First-principles data

Task: estimate the PBE0-D3(BJ) result for the gas-phase reaction WCp(CO)2(NO) → W(CO)2(NO) + Cp.
Answer: smallest W-C interatomic distance to the leaving ligand in the reactant 2.350 Å, maximum W–C bond distance to the dissociating ligand in the undissociated reactant 2.364 Å, total bond order to the leaving ligand (Wiberg-Mayer analysis) 1.14, QTAIM charge of the leaving ligand in the reactant -0.40 e and De (frozen fragment geometries) 607 kJ/mol